Task: estimate the DFT-HSE06 result for WSc₅YO₁₂ (P1).
Answer: cell volume per atom 11.7 Å³ per atom